First-principles data

a regular Si–O bond in the interfacial region of HfO2 on Si(001) (0.4 Å into the Si from interface 1, the upper (001) face of Si against HfO2, total charge 0, reaction: Si-O + H2 → Si-H + H-O) was studied in r2SCAN + harmonic transition-state theory (remark: one path at one site in one model; only H's modes are counted; no tunnelling; not checked against measurements), where its kf,H/kf,D at 125 °C equals 1.6 and its kf,H/kf,D at 400 °C equals 1.8.
an O dangling bond with two Hf back bonds close to the interface of amorphous HfO2 on monolayer WS2 (1.5 Å into the amorphous HfO2 from interface 2, total charge 0, reaction: O-H → bare O + H on a nearby anion) was studied in r2SCAN+rVV10 + harmonic transition-state theory (remark: one path at one site in one model; only H's modes are counted; no tunnelling; not checked against measurements), where its kf,H/kf,D at 125 °C equals 4.0 and its kf,H/kf,D at 400 °C equals 2.5.